Simulation summary

HfTiO4 in C2/m, (100) surface, 6.1 Å film / PBE+U / ionization energy 5.25 eV